First-principles data

Compound, Space group, Case, Theory, Remark, Result, experiment
ordered Hf0.5Zr0.5O2, "Pc, No. 7", -0.8% equibiaxial strain in (001), r²SCAN, -, directionally averaged hole effective mass (harmonic mean) 1.927 m_e; strain energy E_s 2.203 meV atom⁻¹; direction-averaged in-plane stress σ_ip (positive for tension) -3.590 GPa, -
rutile HfO2, -, uniaxial [110] strain of +3%, GGA-PBEsol, -, directionally averaged hole effective mass (harmonic mean) 2.148 m_e; strain energy E_s 13.04 meV atom⁻¹; tension-positive uniaxial stress 11.35 GPa, -
Hf2ZrS2Se4, -, "ultrathin sheet, uniaxial strain of +2.25% in the sheet plane, transverse to the shortest primitive vector, no Poisson relaxation", GGA-PBEsol, -, "directionally averaged hole effective mass (harmonic mean) 0.189 m_e; strain energy E_s 4.315 meV atom⁻¹; in-plane uniaxial stress (+ tensile, − compressive) 1.543 N/m", -
Cu2InAlO4, P-31m, -, revPBE+D3, -, directionally averaged hole effective mass (harmonic mean) 3.436 m_e, -
wurtzite GaP, "P63mc, No. 186", uniaxial [1-100] strain of +1%, TASK, -, directionally averaged hole effective mass (harmonic mean) 0.330 m_e, unstrained GaP (F-43m): hole mass = 0.6 m_e (single value)
rhombohedral Al4C3, "R-3m, No. 166", -, GGA-PBE, -, directionally averaged hole effective mass (harmonic mean) 0.720 m_e, -
ordered Al0.5Ga1.5O3, "R3, No. 146", +3% equibiaxial strain in (0001), LDA, -, directionally averaged hole effective mass (harmonic mean) 1.581 m_e; strain energy E_s 24.81 meV atom⁻¹; direction-averaged in-plane stress σ_ip (positive for tension) 13.83 GPa, -
ordered PbS0.5Se0.5, "P2/m, No. 10", -, r²SCAN, doubtful, directionally averaged hole effective mass (harmonic mean) 0.122 m_e, -